Calculated properties

The (010) surface of In3Ga2As3Sb2 (Imm2) (6.5 Å film) was studied in HSE06, where its computed smallest direct gap equals 0.544 eV.